Calculated properties

- trigonal lithium gallium sulfide (LiGaS₂) in P3m1, No. 156: r2SCAN net magnetization 0.00 μB per atom
- monoclinic Dy₃Ge₄Pt₇ in C2/m, No. 12: r2SCAN (remark: 4f moments left out) net magnetization 0.00 μB per atom
- trigonal Ga₂Rh₃Sc in P-3m1, No. 164: r2SCAN net magnetization 0.00 μB per atom
- marcasite-type nickel diantimonide: r2SCAN net magnetization 0.00 μB per atom